At the ωB97X-D3(BJ) level, gaseous Sb(iPr)Cl2⁻ (doublet, anion of: dichloro(isopropyl)antimony) shows a Sb-C distance (center to ligand) of 2.173 Å, a shortest Sb-Cl distance (center to ligand) of 2.612 Å, a longest Sb-Cl distance (center to ligand) of 2.619 Å, a C-Sb-Cl angle of 87 degrees and a Cl-Sb-Cl angle of 173 degrees.

According to ωB97X-D3(BJ), gaseous SbMe2(NCO)⁻ (doublet, anion of: (isocyanato)dimethylantimony) has a Sb-C distance (center to ligand) of 2.153 Å, a Sb-N distance of 2.758 Å, a C-Sb-C angle of 94 degrees and a C-Sb-N angle of 80 degrees.

At the PBE0-D3(BJ) level, gaseous SbMe2(hmds) (hmds: bis(trimethylsilyl)amido) shows a Sb-C distance (centre to ligand) of 2.158 Å, a Sb-N distance (centre to ligand) of 2.059 Å, an intrinsic atomic orbital charge on the central Sb of 0.90 e and a Bader charge on the central Sb of 1.29 e.

According to ωB97X-D3(BJ), gaseous SbMe (name: methylantimony) has a Sb-C distance of 2.153 Å.